Calculated properties

a t-Hf<sub>0.5</sub>Zr<sub>0.5</sub>O<sub>2</sub> (101) slab in vacuum (P42/nmc, 6 cation layers) (indexed on a 3.6 × 3.6 × 5.2 Å cell, Hf and Zr in alternate planes, with 2 H2O taken up on each face, doped with 2 N for O and 1 O vacancy per 45 Å² cell, dopants in the outermost cation layer at the face with the higher vacuum level before doping) was studied in PBEsol on r2SCAN+rVV10 geometries (remark: the same calculation in r2SCAN+rVV10 missed its lab check), where its segregation energy E<sub>seg</sub> relative to the slab center (negative = favorable) equals -1.190 eV per N.